Simulation summary

orthorhombic ZnGd2BaO5 (Pnma, orthorhombic) / RPBE (remark: of the electrons alone, at long wavelengths) / index of refraction (n) 2.18 / optical anisotropy Δn 0.0321
orthorhombic Be2BO4H (Pbca, orthorhombic) / PBE (remark: of the electrons alone, at long wavelengths) / index of refraction (n) 1.62 / optical anisotropy Δn 0.0825; vs expt.: refractive index 1.59 (hambergite, at 589 nm, mean refractive index), size of the birefringence 0.072 (hambergite, single crystal, at 589 nm)
sillenite Bi12GeO20 / HSE06+D3 (remark: of the electrons alone, at long wavelengths) / index of refraction (n) 2.33 / optical anisotropy Δn 0.000; vs expt.: refractive index 2.5476 (sillenite, single crystal, at 632.8 nm)
rocksalt lithium fluoride / HSE06+D3 (remark: of the electrons alone, at long wavelengths) / index of refraction (n) 1.41 / optical anisotropy Δn 0.000; vs expt.: refractive index 1.39 (visible spectrum)
chalcocyanite (copper sulfate) / PBE (remark: of the electrons alone, at long wavelengths) / index of refraction (n) 2.66 / optical anisotropy Δn 0.402; vs expt.: refractive index 1.733 (at 589 nm, 298 K)
BIBO (bismuth triborate), at the r2SCAN geometry / r2SCAN with independent particles and G0W0's gap, at 589 nm / index of refraction (n) 1.77 / optical anisotropy Δn 0.109; vs expt.: refractive index 1.784 (single crystal, at 1064 nm, middle principal value, 298 K)
montebrasite (LiAlPO5H) / PBE (remark: of the electrons alone, at long wavelengths) / index of refraction (n) 1.66 / optical anisotropy Δn 0.0321; vs expt.: refractive index 1.636 (montebrasite, at 589 nm, greatest principal value)
orthorhombic ZnSm2BaO5 (Pnma, orthorhombic) / revPBE (remark: of the electrons alone, at long wavelengths) / index of refraction (n) 2.15 / optical anisotropy Δn 0.0335